Calculated properties

Task: estimate the the study of adsorption in HSE06 (starting from r2SCAN's structures) result for the (100) facet of MnNa2O2 (C2/c, No. 15).
Answer: HSE06 adsorption energy of CH3 0.92 eV

Q: What does the study of adsorption in HSE06 (starting from r2SCAN's structures) give for the (100) facet of Ni3CaSb2 (C2/m, No. 12)?
A: The HSE06 adsorption energy of CH3 is 0.70 eV.